DFT results

formula; space group; case; theory; remark; result
zinc-blende GeSi; F-43m; Ca on Ge's site, ordered model, charge -2, Ca relaxed off the site; HSE06 (partly with r²SCAN force constants) + T-matrix; "not checked against measurements; from a small supercell, whose images affect the defect strongly; the real, disordered material conducts heat much less well"; frequency of resonant phonon scattering 1.9 THz
gaseous TeCl(NEtMe); -; name: chloro(ethylmethylamido)tellurium; CCSD(T)//ωB97X-D3(BJ); "not checked against measurements; the ion is at best metastable"; ionization energy (adiabatic) 7.79 eV
vacancy-compensated, anion-doped Pca2₁ Hf0.5Zr0.5O2 with N on 3.12% of anion sites and 1.56% of O sites empty; -; fully relaxed Hf16Zr16O61N2 supercell, one special quasi-random structure; r²SCAN+rVV10; not checked against measurements; "bulk modulus K (VRH) 224 GPa; Hill-averaged shear modulus 110 GPa"
gas-phase release of a singly charged hydrogen cation from SiHF2Cl⁺ to form SiF2Cl; -; -; ωB97M-V//ωB97X-D3(BJ); not checked against measurements; dissociation energy at 0 K 5.45 eV